First-principles data

Crystal & System & Functional & Remark & Result \\
\hline
Si_Hf–V_O complex at the 180° (010) domain wall in orthorhombic Pca2_1 Hf0.5Zr0.5O2 & with the tetragonal pattern reversed and the polar layers in register, which is locally Pbca, cations ordered in planes that alternate along c, charge 0, defect at (0, 0, 0) and (0.25, -0.25, 0.25) of the non-polar parent's cell, 3-fold O site, one defect per 53 Å² of wall, wall moving with oxygen crossing the cation plane & LDA on r2SCAN+rVV10 geometries & not checked against measurements; the defect partly reverses its neighbours; a lower path may be missing; an upper bound & energy barrier for the domain wall to step through the defect in the easier direction 0.393 eV; barrier to the wall stepping through the defect in the less favorable direction 0.770 eV; overall activation energy for the domain wall to cross the defect, easier direction 1.462 eV; highest overall energy barrier for domain-wall motion past the defect in the harder direction 1.463 eV \\
a vacancy of O at the 180° domain wall on (100) in tetragonal PbTiO3 & with a and b clamped to SrTiO3, charge +2, defect at (0.5, 0.5, 0) of the non-polar parent's cell, one defect per 145 Å² of wall, wall moving held flat & HSE06 on r2SCAN+rVV10 geometries & not checked against measurements; uncorrected for its images' field, which can attract the wall; may not be converged with the cell's length & energy barrier for the domain wall to step through the defect in the easier direction 0.605 eV; barrier to the wall stepping through the defect in the less favorable direction 0.607 eV; overall activation energy for the domain wall to cross the defect, easier direction 1.317 eV; highest overall energy barrier for domain-wall motion past the defect in the harder direction 1.317 eV \\
H dopant on the N sublattice at the (10-10)-plane 180° domain wall in wurtzite AlN & the zigzag inversion boundary IDB*, charge +2, one defect per 93 Å² of wall, wall moving held flat & r2SCAN+rVV10 & not checked against measurements; uncorrected for its images' field, which can attract the wall & energy barrier for the domain wall to step through the defect in the easier direction 2.509 eV; barrier to the wall stepping through the defect in the less favorable direction 3.303 eV; overall activation energy for the domain wall to cross the defect, easier direction 3.684 eV; highest overall energy barrier for domain-wall motion past the defect in the harder direction 3.762 eV \\
Al dopant on the Zn sublattice at the (10-10)-plane 180° domain wall in wurtzite ZnO & the zigzag inversion boundary IDB*, charge +1, one defect per 101 Å² of wall, wall moving held flat & r2SCAN on r2SCAN+rVV10 geometries & not checked against measurements; uncorrected for its images' field, which can attract the wall & energy barrier for the domain wall to step through the defect in the easier direction 1.445 eV; barrier to the wall stepping through the defect in the less favorable direction 1.597 eV; overall activation energy for the domain wall to cross the defect, easier direction 1.597 eV; highest overall energy barrier for domain-wall motion past the defect in the harder direction 1.599 eV \\
Nb impurity replacing Zr at the 180° DW on (010) in the polar o-phase (Pca2_1) of ZrO2 & with the tetragonal pattern reversed and the polar layers in register, which is locally Pbca, charge +1, defect at (0, 0, 0) of the non-polar parent's cell, one defect per 54 Å² of wall, wall moving with oxygen crossing the cation plane & LDA on r2SCAN+rVV10 geometries & not checked against measurements; uncorrected for its images' field, which can attract the wall & energy barrier for the domain wall to step through the defect in the easier direction 0.753 eV; barrier to the wall stepping through the defect in the less favorable direction 0.773 eV; overall activation energy for the domain wall to cross the defect, easier direction 0.787 eV; highest overall energy barrier for domain-wall motion past the defect in the harder direction 0.788 eV \\
hafnium on the zirconium sublattice at the 90-degree head-to-tail (011) domain wall in Pca21-phase Hf0.5Zr0.5O2 & a twin that exchanges b and c, by the operation (a,c,b), cations ordered in planes that alternate along a, charge 0, defect at (0.5, 0.5, 0) of the non-polar parent's cell, one defect per 75 Å² of wall, wall moving with oxygen staying in its cation tetrahedron & r2SCAN on r2SCAN+rVV10 geometries & not checked against measurements & energy barrier for the domain wall to step through the defect in the easier direction 0.034 eV; barrier to the wall stepping through the defect in the less favorable direction 0.076 eV; overall activation energy for the domain wall to cross the defect, easier direction 0.087 eV; highest overall energy barrier for domain-wall motion past the defect in the harder direction 0.087 eV; total barrier to moving the same area of domain wall with no defect present 0.054 eV \\
Ca dopant on the Al sublattice at the (11-20)-plane 180° domain wall in wurtzite AlN & the armchair inversion boundary, charge -1, one defect per 107 Å² of wall, wall moving held flat & r2SCAN+rVV10 & not checked against measurements; uncorrected for its images' field, which can attract the wall & energy barrier for the domain wall to step through the defect in the easier direction 1.848 eV; barrier to the wall stepping through the defect in the less favorable direction 1.848 eV; overall activation energy for the domain wall to cross the defect, easier direction 2.199 eV; highest overall energy barrier for domain-wall motion past the defect in the harder direction 2.199 eV \\
V_O at the 180° domain wall parallel to (100) in the polar orthorhombic Pca2₁ phase of HfO2 & with the tetragonal pattern reversed and the polar layers in register, charge 0, defect at (0.25, 0.25, 0.25) of the non-polar parent's cell, 4-fold O site, one defect per 51 Å² of wall, wall moving with oxygen crossing the cation plane & HSE06 on r2SCAN+rVV10 geometries & not checked against measurements & energy barrier for the domain wall to step through the defect in the easier direction 0.072 eV; barrier to the wall stepping through the defect in the less favorable direction 0.227 eV; overall activation energy for the domain wall to cross the defect, easier direction 0.227 eV; highest overall energy barrier for domain-wall motion past the defect in the harder direction 0.228 eV; total barrier to moving the same area of domain wall with no defect present 0.097 eV \\